| Compound | Space group | Functional | Result |
|---|---|---|---|
| K₅PPo | P4/mmm, tetragonal | r2SCAN+rVV10 | mean net atomic charge of K from Bader analysis 0.72 e; mean net atomic charge of P from Bader analysis -2.06 e; mean net atomic charge of Po from Bader analysis -1.55 e |
| Fr2MnI6 | Fm-3m | r2SCAN+U+rVV10 | mean net atomic charge of Fr from Bader analysis 0.83 e; mean net atomic charge of Mn from Bader analysis 1.19 e; mean net atomic charge of I from Bader analysis -0.47 e |
| BaMn₃Ti₁₈O₃₈ | P1̄, triclinic | r2SCAN+U | mean net atomic charge of Ba from Bader analysis 1.62 e; mean net atomic charge of Mn from Bader analysis 1.59 e; mean net atomic charge of Ti from Bader analysis 2.32 e; mean net atomic charge of O from Bader analysis -1.27 e |
| RbNaTiO₃ | C2/c, monoclinic | r²SCAN | mean net atomic charge of Rb from Bader analysis 0.83 e; mean net atomic charge of Na from Bader analysis 0.87 e; mean net atomic charge of Ti from Bader analysis 2.22 e; mean net atomic charge of O from Bader analysis -1.31 e |
| Sc₂CrIr₅B₂ | P4/mbm, tetragonal | r²SCAN | mean net atomic charge of Sc from Bader analysis 1.69 e; mean net atomic charge of Cr from Bader analysis 1.02 e; mean net atomic charge of Ir from Bader analysis -0.91 e; mean net atomic charge of B from Bader analysis 0.07 e |
| Mo₃P | I4̄2m, tetragonal | r²SCAN | mean net atomic charge of Mo from Bader analysis 0.41 e; mean net atomic charge of P from Bader analysis -1.22 e |
| LiHgI | Cmcm, orthorhombic | r2SCAN+rVV10 | mean net atomic charge of Li from Bader analysis 0.90 e; mean net atomic charge of Hg from Bader analysis -0.04 e; mean net atomic charge of I from Bader analysis -0.86 e |
| CsLuS₂ | R3̄m, rhombohedral | r2SCAN+rVV10 | mean net atomic charge of Cs from Bader analysis 0.78 e; mean net atomic charge of Lu from Bader analysis 2.00 e; mean net atomic charge of S from Bader analysis -1.39 e |
| VRhAl5 | P4/mmm | r²SCAN | mean net atomic charge of V from Bader analysis 0.44 e; mean net atomic charge of Rh from Bader analysis -4.18 e; mean net atomic charge of Al from Bader analysis 0.75 e |
| Ag₁₂Zn₂Ga₅ | C2/m, monoclinic | r²SCAN | mean net atomic charge of Ag from Bader analysis -0.16 e; mean net atomic charge of Zn from Bader analysis 0.34 e; mean net atomic charge of Ga from Bader analysis 0.24 e |
| Co₂AsTe | P6̄m2, hexagonal | r²SCAN | mean net atomic charge of Co from Bader analysis 0.28 e; mean net atomic charge of As from Bader analysis -0.31 e; mean net atomic charge of Te from Bader analysis -0.24 e |
| Zr₃Ni₆Zn₂ | Im3̄m, cubic | r²SCAN | mean net atomic charge of Zr from Bader analysis 1.31 e; mean net atomic charge of Ni from Bader analysis -0.53 e; mean net atomic charge of Zn from Bader analysis -0.38 e |
| CaSc2Pt2 | I4/mmm | r²SCAN | mean net atomic charge of Ca from Bader analysis 1.42 e; mean net atomic charge of Sc from Bader analysis 1.50 e; mean net atomic charge of Pt from Bader analysis -2.21 e |
| Li2SnS3 | C2/c | r²SCAN | mean net atomic charge of Li from Bader analysis 0.90 e; mean net atomic charge of Sn from Bader analysis 1.74 e; mean net atomic charge of S from Bader analysis -1.18 e |
| Ca₂ZnGa₆ | C2/m, monoclinic | r²SCAN | mean net atomic charge of Ca from Bader analysis 1.34 e; mean net atomic charge of Zn from Bader analysis -0.16 e; mean net atomic charge of Ga from Bader analysis -0.42 e |
| AlCrF₆ | P3̄1c, trigonal | r2SCAN+U | mean net atomic charge of Al from Bader analysis 2.65 e; mean net atomic charge of Cr from Bader analysis 2.12 e; mean net atomic charge of F from Bader analysis -0.79 e |